Computed values

We ran r²SCAN on tetragonal CrPd6In (P4/mmm) (+1.5% uniaxial deformation along [100], cell otherwise fixed) and found that its N(E) within ~0.4 eV of E_F is 0.830 states/eV per atom and its maximum local spin moment is 3.419 μB. We ran MS-B86bl on ScZrP2 (Fd-3m) and found that its N(E) within ~0.4 eV of E_F is 0.345 states/eV per atom. When tetragonal CuSn2O3 (P4mm) (+0.75% uniaxial deformation along [110]) is calculated with rev-vdW-DF2, the N(E) within ~0.4 eV of E_F is 0.303 states/eV per atom, the total energy per atom referenced to zero strain is 0.392 meV/atom and the axial stress under uniaxial loading (tensile positive) is 1.221 GPa. When trigonal Y9In3O2 (P-3m1) is calculated with r²SCAN, the N(E) within ~0.4 eV of E_F is 0.791 states/eV per atom. When rhombohedral Hf3ZrFe8 (R3m) is calculated with HSE06, the N(E) within ~0.4 eV of E_F is 0.313 states/eV per atom, the spin polarization near the Fermi level is 39.77 % and the maximum local spin moment is 2.872 μB. We ran HSE12s on CoRuCu16 (C2/m) and found that its N(E) within ~0.4 eV of E_F is 0.248 states/eV per atom, its spin polarization near the Fermi level is -12.64 % and its maximum local spin moment is 1.986 μB. We ran HISS on TiNb15 (Pm-3m) (+0.8% biaxial strain in the (110) plane) and found that its N(E) within ~0.4 eV of E_F is 1.163 states/eV per atom, its total energy per atom referenced to zero strain is 0.170 meV/atom and its half-trace of the in-plane stress tensor (compression negative) is 0.617 GPa. We ran r²SCAN on W2Co2Ni3 (Cmmm) (spins 120° spiral) and found that its N(E) within ~0.4 eV of E_F is 0.965 states/eV per atom and its maximum local spin moment is 1.771 μB. We ran LDA on rhombohedral HfO3 (R-3m) and found that its N(E) within ~0.4 eV of E_F is 1.179 states/eV per atom. We ran r²SCAN on monoclinic Sc6SnGeS4 (C2/m) (+2% uniaxial deformation along [010], cell otherwise fixed) and found that its N(E) within ~0.4 eV of E_F is 0.506 states/eV per atom, its total energy per atom referenced to zero strain is 3.388 meV/atom and its axial stress under uniaxial loading (tensile positive) is 2.620 GPa. When monoclinic Lu6Se5 (C2/m) is calculated with r²SCAN, the N(E) within ~0.4 eV of E_F is 0.524 states/eV per atom. When C4N5S3 (P-1) (+2% uniaxial strain along [010]) is calculated with HSE06+D3(BJ), the N(E) within ~0.4 eV of E_F is 0.151 states/eV per atom. When orthorhombic MnFe2PdNi2 (Pmmm) (under 4.5 GPa pressure) is calculated with BEEF-vdW, the N(E) within ~0.4 eV of E_F is 0.938 states/eV per atom and the maximum local spin moment is 2.911 μB. We ran TM on tetragonal MgCdSc3Ag (I4/mmm) and found that its N(E) within ~0.4 eV of E_F is 0.977 states/eV per atom. We ran LDA on Fe2TlS3 (Cmcm) and found that its N(E) within ~0.4 eV of E_F is 0.584 states/eV per atom. When orthorhombic Ni3GeS4 (Pmm2) is calculated with r²SCAN, the N(E) within ~0.4 eV of E_F is 0.742 states/eV per atom and the E − E(I-42m ordering) is 33.13 meV/atom. When cubic Pd3In7 (Im-3m) is calculated with AM05 (remark: doubtful), the N(E) within ~0.4 eV of E_F is 0.290 states/eV per atom. When cubic Au2Sn3Pb (Pn-3m) is calculated with GAM (remark: doubtful: the k-mesh, or the interpolation on it, may be too coarse), the N(E) within ~0.4 eV of E_F is 0.627 states/eV per atom. When rhombohedral Sr4Pd2Au (R-3m) (ordered R-3m structure with 50% unlike-atom pairs) is calculated with PBEsol, the N(E) within ~0.4 eV of E_F is 0.511 states/eV per atom and the total energy with respect to the R-3m configuration with 100% unlike-atom pairs is -7.501 meV/atom. When Zr3Ti3C2N4 (Pmm2) is calculated with OFR2, the N(E) within ~0.4 eV of E_F is 0.341 states/eV per atom. When CeWO4 (C2/c) is calculated with PBEsol, the N(E) within ~0.4 eV of E_F is 1.448 states/eV per atom, the spin polarization near the Fermi level is 45.23 % and the maximum local spin moment is 0.551 μB. We ran mBEEF on SrOsFeO6 (P-31m) (remark: not the ground state) and found that its N(E) within ~0.4 eV of E_F is 0.403 states/eV per atom, its spin polarization near the Fermi level is -25.17 % and its maximum local spin moment is 2.253 μB. We ran mBEEF on orthorhombic UCo2Si2 (Fmmm) and found that its N(E) within ~0.4 eV of E_F is 0.966 states/eV per atom, its spin polarization near the Fermi level is 32.29 % and its maximum local spin moment is 1.954 μB. We ran PBEsol on monoclinic InGaAlSb3 (Pm) and found that its N(E) within ~0.4 eV of E_F is 0.473 states/eV per atom and its E − E(I4mm ordering) is -0.778 meV/atom.